Computed values

Crystal, Symmetry, Functional, Result
Zn9Ca3Si2, "Immm, No. 71", DFT-r2SCAN, absorptive part of the interband relative permittivity at 3 eV 14; absorptive part of the interband relative permittivity at 5 eV 5.3
Zn2AgZr, "Cmcm, No. 63", DFT-r2SCAN, absorptive part of the interband relative permittivity at 0.5 eV 51; absorptive part of the interband relative permittivity at 0.75 eV 44; absorptive part of the interband relative permittivity at 1 eV 34; absorptive part of the interband relative permittivity at 1.25 eV 26; absorptive part of the interband relative permittivity at 1.5 eV 24; absorptive part of the interband relative permittivity at 2 eV 19